Computed values

rhombohedral CdHgSeS (No. 160) | r2SCAN+rVV10 | G 14 GPa | Young's modulus 39 GPa
cubic Rh₇Y₄As₆ (No. 229) | r2SCAN meta-GGA | G 64 GPa | Young's modulus 168 GPa
rhombohedral V₂TiC₂ (No. 166) | r2SCAN meta-GGA | G 139 GPa | Young's modulus 349 GPa
PbMg2F6 (P-31m) | r2SCAN meta-GGA | G 31 GPa | Young's modulus 81 GPa
Sr8Y4CuW3O24 (P-1) | r2SCAN+U+rVV10 | G 67 GPa | Young's modulus 172 GPa
BaSO4-type NaBH₄ | r2SCAN meta-GGA | G 13 GPa | Young's modulus 33 GPa
cubic Al₆WGe (No. 200) | r2SCAN meta-GGA | G 100 GPa | Young's modulus 237 GPa
NaSr4B3N6 (Im-3m) | r2SCAN meta-GGA | G 44 GPa | Young's modulus 111 GPa